Computed values

Q: What does PBE0-D3(BJ)/SMD//B3LYP-D4 give for NH4⁺-assisted cleavage by F⁻ of the Si–O bond in a Si(OSiH3)(OH)2-OSiH3 cluster representing SiO2 in water (associative mechanism, not the lowest pathway located, 3 additional explicit waters, preformed etchant complex at 1 mol/L) (remark: this method missed its lab check)?
A: The Gibbs energy barrier at 25 °C (largest rise from the reactants or any minimum reached first) is 71.2 kJ/mol.

Q: What does PBE0-D3(BJ)/SMD//B3LYP-D4 give for the aqueous cleavage of the Ti-N bond of Ti(OH)3-NHTi(OH)3 (a cluster model of the oxidised surface of a nitride of Ti) by two HF (3 further explicit waters, etchant at 1 mol/L, its parts already together, a path on which the metal first binds the new group) (remark: this method missed its lab check; rough, as its top isn't a saddle; the metal has fewer neighbors than in many solids, so may react far more easily than its film; the metal may hold too few waters; ωB97M-V's barriers on metals are below measured ones; forms with a further bridge, which can be much lower, were left out)?
A: The Gibbs energy barrier at 25 °C (largest rise from the reactants or any minimum reached first) is 38.4 kJ/mol and the log10 of the Eyring rate per bond in s⁻¹ (25 °C, 1 mol/L of preassociated etchant) is 6.1.

Task: estimate the r2SCAN-D4/SMD//B3LYP-D4 result for the Si–N scission of a water-solvated silicon nitride cluster (Si(NH2)2(OH)-NHSiH3) by HF in combination with the H3O⁺ cation (associative mechanism, not the lowest pathway located, 3 additional explicit waters, preformed etchant complex at 1 mol/L) (remark: this method missed its lab check; ωB97M-V's Si-N barriers are far below those from measured etch rates).
Answer: Gibbs energy barrier at 25 °C (largest rise from the reactants or any minimum reached first) 38.2 kJ/mol

Task: estimate the r2SCAN-D4/SMD//B3LYP-D4 result for Si–O bond cleavage in SiF3-OSi(NH2)3 (silicon oxynitride cluster model) via acid hydrolysis with H3O⁺ in water (1 M etchant, 3 more waters treated explicitly, associative channel) (remark: this method missed its lab check).
Answer: Gibbs energy barrier at 25 °C (largest rise from the reactants or any minimum reached first) 31.8 kJ/mol and log10 of the Eyring rate per bond in s⁻¹ (25 °C, 1 mol/L of etchant) 7.2

Q: What does ωB97M-V/C-PCM//B3LYP-D4 give for the aqueous cleavage of the Si-N bond of Si(NH2)3-NH2 (a cluster model of silicon nitride) by H2SO4 (3 further explicit waters, etchant at 1 mol/L, its parts already together, associative path) (remark: this method missed its lab check; ωB97M-V's Si-N barriers are far below those from measured etch rates)?
A: The Gibbs energy barrier at 25 °C (largest rise from the reactants or any minimum reached first, even off the path) is 37.5 kJ/mol and the log10 of the Eyring rate per bond in s⁻¹ (25 °C, 1 mol/L of preassociated etchant) is 6.2.

Task: estimate the ωB97M-V/SMD//B3LYP-D4 result for In-O bond breaking by HF2⁻(aq) in In2O3 modeled as an InF2(H2O)-OIn(OH)2(H2O) cluster (microsolvated by 3 additional H2O, etchant at 1 M, associative route (new group binds the metal first), not the lowest identified) (remark: this method missed its lab check; the metal has fewer neighbors than in many solids, so may react far more easily than its film; the metal may hold too few waters; ωB97M-V's barriers on metals are below measured ones; forms with a further bridge, which can be much lower, were left out).
Answer: Gibbs energy barrier at 25 °C (largest rise from the reactants or any minimum reached first) 54.7 kJ/mol

Task: estimate the ωB97M-V/SMD//B3LYP-D4 result for the aqueous cleavage of the Zn-O bond of Zn(OH)(H2O)2-OZn(OH)(H2O)2 (a cluster model of an oxide of In, Ga, Zn or Sn, such as IGZO or ITO) by acetic acid (1 M etchant, 3 more waters treated explicitly, bond from the metal to the incoming group forms first) (remark: this method missed its lab check; the metal has fewer neighbors than in many solids, so may react far more easily than its film; the metal may hold too few waters; ωB97M-V's barriers on metals are below measured ones; forms with a further bridge, which can be much lower, were left out).
Answer: Gibbs energy barrier at 25 °C (largest rise from the reactants or any minimum reached first) 30.1 kJ/mol and log10 of the Eyring rate per bond in s⁻¹ (25 °C, 1 mol/L of etchant) 7.5

Q: What does PBE0-D3(BJ)/SMD//B3LYP-D4 give for neutral aqueous hydrolysis of SiF3–SnH3 (a cluster mimicking SiGeSn) at the Si–Sn bond (neat H₂O, associative path, 3 added explicit H₂O) (remark: this method missed its lab check)?
A: The Gibbs energy barrier at 25 °C (largest rise from the reactants or any minimum reached first) is 51.1 kJ/mol and the log10 of the Eyring rate per bond in s⁻¹ (25 °C, in pure water) is 3.8.

Task: estimate the ωB97M-V/SMD//B3LYP-D4 result for the aqueous cleavage of the Si-Ge bond of SiH2(GeH3)-GeH3 (a cluster model of SiGe) by water (helped by F⁻) (3 further explicit waters, etchant at 1 mol/L, direct path with no adduct) (remark: this method missed its lab check; ωB97M-V's barriers for Ge and SiGe are far above those from measured etch rates).
Answer: Gibbs energy barrier at 25 °C (largest rise from the reactants or any minimum reached first) 88.9 kJ/mol, log10 of the Eyring rate per bond in s⁻¹ (25 °C, 1 mol/L of etchant) -2.8 and log10 of the second-order Eyring rate constant per bond in L mol⁻¹ s⁻¹ (25 °C, dilute limit) -2.8

Task: estimate the ωB97M-V/SMD//B3LYP-D4 result for the aqueous cleavage of the Si-Si bond of Si(SiH3)2(OH)-SiH3 (a cluster model of silicon) by HF2⁻ (6 further explicit waters, etchant at 1 mol/L, associative path) (remark: this method missed its lab check).
Answer: Gibbs energy barrier at 25 °C (largest rise from the reactants or any minimum reached first) 84.8 kJ/mol, log10 of the Eyring rate per bond in s⁻¹ (25 °C, 1 mol/L of etchant) -2.1 and log10 of the second-order Eyring rate constant per bond in L mol⁻¹ s⁻¹ (25 °C, dilute limit) -2.1

Q: What does ωB97M-V/SMD//B3LYP-D4 give for the aqueous cleavage of the Zr-O bond of Zr(OH)3-OZr(OH)3 (a cluster model of ZrO2) by NH2OH (by its O) (3 further explicit waters, etchant at 1 mol/L, an alternative to the lowest path found, a path on which the metal first binds the new group) (remark: this method missed its lab check; the metal has fewer neighbors than in many solids, so may react far more easily than its film; the metal may hold too few waters; ωB97M-V's barriers on metals are below measured ones; forms with a further bridge, which can be much lower, were left out)?
A: The Gibbs energy barrier at 25 °C (largest rise from the reactants or any minimum reached first) is 76.1 kJ/mol.

Q: What does r2SCAN-D4/SMD//B3LYP-D4 give for the aqueous oxidation of the Si-H bond of Si(SiH3)2(OH)-H (a cluster model of silicon) by peracetic acid (3 further explicit waters, etchant at 1 mol/L, an alternative to the lowest path found, one-step oxidation) (remark: this method missed its lab check)?
A: The Gibbs energy barrier at 25 °C (largest rise from the reactants or any minimum reached first) is 63.4 kJ/mol.

Task: estimate the LC-ωPBE-D3(BJ)/SMD//B3LYP-D4 result for the aqueous cleavage of the Si-O bond of SiF3-OB(OH)2 (a cluster model of borosilicate glass) by H3PO4 (3 further explicit waters, etchant at 1 mol/L, associative path) (remark: this method missed its lab check; rough, as its top isn't a saddle).
Answer: Gibbs energy barrier at 25 °C (largest rise from the reactants or any minimum reached first) 31.5 kJ/mol and log10 of the Eyring rate per bond in s⁻¹ (25 °C, 1 mol/L of etchant) 7.3

Q: What does ωB97M-V/SMD//B3LYP-D4 give for the aqueous cleavage of the Si-Si bond of Si(BH3⁻)(SiH3)(OH)-SiH3 (a cluster model of silicon with boron) by OH⁻ (3 further explicit waters, etchant at 1 mol/L, an alternative to the lowest path found, direct path with no adduct) (remark: this method missed its lab check; continuum solvation is poor at so high a charge)?
A: The Gibbs energy barrier at 25 °C (largest rise from the reactants or any minimum reached first) is 75.9 kJ/mol.

Task: estimate the r2SCAN-D4/SMD//B3LYP-D4 result for the cleavage of the Si–C bond in Si(OH)3-CH2SiH3 (model cluster for SiC or SiCO) by aqueous F⁻ (no further explicit waters, etchant at 1 mol/L, associative path) (remark: this method missed its lab check; B3LYP-D4 and ωB97M-V disagree, so the saddle may be misplaced; with so few waters the separated reactants lie too high, so the etchant seems too reactive).
Answer: Gibbs energy barrier at 25 °C (largest rise from the reactants or any minimum reached first) 82.2 kJ/mol and log10 of the Eyring rate per bond in s⁻¹ (25 °C, 1 mol/L of etchant) -1.6

Task: estimate the r2SCAN-D4/SMD//B3LYP-D4 result for the aqueous cleavage of the Si-Si bond of SiH(SiH3)2-SiH3 (a cluster model of silicon) by OH⁻ (3 further explicit waters, etchant at 1 mol/L, associative path) (remark: this method missed its lab check).
Answer: Gibbs energy barrier at 25 °C (largest rise from the reactants or any minimum reached first) 67.7 kJ/mol and log10 of the Eyring rate per bond in s⁻¹ (25 °C, 1 mol/L of etchant) 0.9

Task: estimate the ωB97M-V/SMD//B3LYP-D4 result for the cleavage of the Si–N bond of SiF2-NH in cyclic SiF2NH(SiH2NH)2, a cluster model for silicon nitride, by aqueous HF2⁻ (1 M etchant, 3 more waters treated explicitly, associative channel) (remark: this method missed its lab check; ωB97M-V's Si-N barriers are far below those from measured etch rates).
Answer: Gibbs energy barrier at 25 °C (largest rise from the reactants or any minimum reached first) 58.9 kJ/mol, log10 of the Eyring rate per bond in s⁻¹ (25 °C, 1 mol/L of etchant) 2.5 and log10 of the second-order Eyring rate constant per bond in L mol⁻¹ s⁻¹ (25 °C, dilute limit) 2.5

Task: estimate the r2SCAN-D4/SMD//B3LYP-D4 result for Ge–N bond cleavage in Ge(OH)3-NHGe(OH)3 (a cluster model of an oxidized germanium nitride surface) by HF2⁻ in aqueous solution (1 M etchant, 3 more waters treated explicitly, associative channel) (remark: this method missed its lab check).
Answer: Gibbs energy barrier at 25 °C (largest rise from the reactants or any minimum reached first) 27.8 kJ/mol and log10 of the Eyring rate per bond in s⁻¹ (25 °C, 1 mol/L of etchant) 7.9

Q: What does ωB97M-V/SMD//B3LYP-D4 give for the breaking of the Si-O bond in a cluster model of SiO2, Si(OH)2F-OSi(OH)3, on reaction with H2SO4 in the aqueous phase (extra explicit H2O: 3, etchant: 1 mol/L, preassociated, mechanism: associative) (remark: this method missed its lab check)?
A: The Gibbs energy barrier at 25 °C (largest rise from the reactants or any minimum reached first) is 71.2 kJ/mol and the log10 of the Eyring rate per bond in s⁻¹ (25 °C, 1 mol/L of preassociated etchant) is 0.3.

Task: estimate the ωB97M-V/C-PCM//B3LYP-D4 result for the aqueous cleavage of the Si-F bond of Si(OSiH3)2(OH)-F (a cluster model of fluorinated SiO2) by OH⁻ (explicit solvation by 3 further H2O, 1 mol dm⁻³ etchant, associative mechanism as an alternative to the lowest route found) (remark: this method missed its lab check).
Answer: Gibbs energy barrier at 25 °C (largest rise from the reactants or any minimum reached first) 57.9 kJ/mol

Task: estimate the LC-ωPBE-D3(BJ)/SMD//B3LYP-D4 result for the aqueous cleavage of the Hf-O bond of Hf(OH)3-OTi(OH)3 (a cluster model of doped or mixed HfO2) by H3PO4 (1 M etchant, 3 more waters treated explicitly, bond from the metal to the incoming group forms first) (remark: this method missed its lab check; the metal has fewer neighbors than in many solids, so may react far more easily than its film; the metal may hold too few waters; ωB97M-V's barriers on metals are below measured ones; forms with a further bridge, which can be much lower, were left out).
Answer: Gibbs energy barrier at 25 °C (largest rise from the reactants or any minimum reached first) 81.1 kJ/mol and log10 of the Eyring rate per bond in s⁻¹ (25 °C, 1 mol/L of etchant) -1.4

Q: What does DLPNO-CCSD(T)/CBS//B3LYP-D4 plus ωB97M-V/SMD solvation give for the solution-phase oxidation by HO2⁻ of the Si–Si linkage in Si(SiH3)(OH)2–SiH3 (a cluster mimicking silicon, with water as solvent) (multistep oxidation in 1 M etchant with 3 extra explicit solvent waters) (remark: this method missed its lab check)?
A: The Gibbs energy barrier at 25 °C (largest rise from the reactants or any minimum reached first) is 32.6 kJ/mol and the log10 of the Eyring rate per bond in s⁻¹ (25 °C, 1 mol/L of etchant) is 7.1.

Q: What does r2SCAN-D4/SMD//B3LYP-D4 give for hydrolysis of the Si–O bond in Si(OH)3-OGa(OH)2(H2O) (gallium silicate cluster model) by water in aqueous solution (competing associative path, not the lowest found, 3 extra explicit waters, pure water) (remark: this method missed its lab check; the metal has fewer neighbors than in many solids, so may react far more easily than its film; the metal may hold too few waters; forms with a further bridge, which can be much lower, were left out)?
A: The Gibbs energy barrier at 25 °C (largest rise from the reactants or any minimum reached first) is 71.8 kJ/mol.

Q: What does ωB97M-V/C-PCM//B3LYP-D4 give for the aqueous cleavage of the Si-Si bond of Si(SiH3)(OH)2-SiH3 (a cluster model of silicon) by water (helped by NH3) (3 further explicit waters, etchant at 1 mol/L, associative path) (remark: this method missed its lab check)?
A: The Gibbs energy barrier at 25 °C (largest rise from the reactants or any minimum reached first) is 53.9 kJ/mol and the log10 of the Eyring rate per bond in s⁻¹ (25 °C, 1 mol/L of etchant) is 3.3.

Q: What does ωB97M-V/C-PCM//B3LYP-D4 give for Ge-Si bond breaking by OH⁻(aq) in SiGe modeled as a GeHF2-SiH3 cluster (1 M etchant, 3 more waters treated explicitly, associative channel) (remark: this method missed its lab check; rough, as its top isn't a saddle; ωB97M-V's barriers for Ge and SiGe are far above those from measured etch rates)?
A: The Gibbs energy barrier at 25 °C (largest rise from the reactants or any minimum reached first) is 125.4 kJ/mol and the log10 of the Eyring rate per bond in s⁻¹ (25 °C, 1 mol/L of etchant) is -9.2.

Q: What does ωB97M-V/C-PCM//B3LYP-D4 give for the Hf-N bond-breaking reaction in wet etching of an oxidized hafnium nitride surface (modeled as the cluster Hf(OH)3-NHHf(OH)3) by aqueous H3PO4 (1 M etchant, 3 more waters treated explicitly, bond from the metal to the incoming group forms first) (remark: this method missed its lab check; rough, as its top isn't a saddle; the metal has fewer neighbors than in many solids, so may react far more easily than its film; the metal may hold too few waters; ωB97M-V's barriers on metals are below measured ones; forms with a further bridge, which can be much lower, were left out)?
A: The Gibbs energy barrier at 25 °C (largest rise from the reactants or any minimum reached first) is 71.9 kJ/mol and the log10 of the Eyring rate per bond in s⁻¹ (25 °C, 1 mol/L of etchant) is 0.2.

Task: estimate the ωB97M-V/C-PCM//B3LYP-D4 result for the aqueous cleavage of the Si-F bond of Si(OSiH3)2(OH)-F (a cluster model of fluorinated SiO2) by water (competing associative path, not the lowest found, 3 extra explicit waters, pure water) (remark: this method missed its lab check).
Answer: Gibbs energy barrier at 25 °C (largest rise from the reactants or any minimum reached first) 86.8 kJ/mol

Q: What does PBE0-D3(BJ)/SMD//B3LYP-D4 give for the aqueous oxidation of the Si-Ge bond of SiH-Ge at a corner of a ten-atom cage cut from silicon and capped with H, as on a (111) face, with Si elsewhere (a cluster model of SiGe) by H2O2 (multistep oxidation in 1 M etchant with 3 extra explicit solvent waters) (remark: this method missed its lab check; ωB97M-V's barriers for Ge and SiGe are far above those from measured etch rates)?
A: The Gibbs energy barrier at 25 °C (largest rise from the reactants or any minimum reached first) is 123.2 kJ/mol and the log10 of the Eyring rate per bond in s⁻¹ (25 °C, 1 mol/L of etchant) is -8.8.

Task: estimate the LC-ωPBE-D3(BJ)/SMD//B3LYP-D4 result for the aqueous oxidation of the Si-Si bond of Si(OH)3-SiH3 (a cluster model of silicon) by H2O2 with H3O⁺ (stepwise oxidation mechanism, with 3 additional explicit waters, etchant as a preformed complex at 1 M) (remark: this method missed its lab check).
Answer: Gibbs energy barrier at 25 °C (largest rise from the reactants or any minimum reached first) 107.2 kJ/mol and log10 of the Eyring rate per bond in s⁻¹ (25 °C, 1 mol/L of preassociated etchant) -6.0

Task: estimate the r2SCAN-D4/SMD//B3LYP-D4 result for the aqueous cleavage of the Ge-O bond of GeCl(OH)2-OGeH3 (a cluster model of GeO2) by HF with H3O⁺ (3 further explicit waters, etchant at 1 mol/L, its parts already together, associative path) (remark: this method missed its lab check).
Answer: Gibbs energy barrier at 25 °C (largest rise from the reactants or any minimum reached first) 35.3 kJ/mol and log10 of the Eyring rate per bond in s⁻¹ (25 °C, 1 mol/L of preassociated etchant) 6.6

Q: What does LC-ωPBE-D3(BJ)/SMD//B3LYP-D4 give for the wet-etch step in which aqueous F⁻ breaks the Ti-O bond of the TiO2 cluster model TiF3-OTi(OH)3 (1 M etchant, 3 more waters treated explicitly, bond from the metal to the incoming group forms first) (remark: this method missed its lab check; the metal has fewer neighbors than in many solids, so may react far more easily than its film; the metal may hold too few waters; ωB97M-V's barriers on metals are below measured ones; forms with a further bridge, which can be much lower, were left out)?
A: The Gibbs energy barrier at 25 °C (largest rise from the reactants or any minimum reached first) is 44.1 kJ/mol and the log10 of the Eyring rate per bond in s⁻¹ (25 °C, 1 mol/L of etchant) is 5.1.

Task: estimate the DLPNO-CCSD(T)/CBS//B3LYP-D4 plus ωB97M-V/SMD solvation result for water-induced Si–Br scission in SiH3-Br under aqueous conditions (neat H₂O, associative path, 3 added explicit H₂O) (remark: this method missed its lab check; rough, as its top isn't a saddle).
Answer: Gibbs energy barrier at 25 °C (largest rise from the reactants or any minimum reached first) 22.9 kJ/mol and log10 of the Eyring rate per bond in s⁻¹ (25 °C, in pure water) 8.8